calcite-type InBO3 (R-3c, #167) by NEVPT2 => energy of the ⁴T2 crystal-field band of trivalent chromium 1.86 eV, Cr(III) ⁴T1(F) vertical excitation energy 2.84 eV
Gd2SnI2 (P-3m1, #164) by HSE06+D3 => enthalpy of formation -1.26 eV per atom
CaMgS2 (Fd-3m, #227) by r²SCAN => net magnetization 0.00 μB/atom
Zr5Al2C3 (R-3m) by r²SCAN => enthalpy of formation -0.81 eV per atom
ThCuAs2 (P4/nmm) by r²SCAN => mean atomic volume 20.2 Å3/atom
Sc2ZrTiN4 (I4/mmm) by r²SCAN => enthalpy of formation -2.06 eV per atom
SrPd2As2(103) slab (I4/mmm, #139) by r²SCAN => WF 3.76 eV
ZrBH (R-3m) by PBEsol => enthalpy of formation -0.87 eV per atom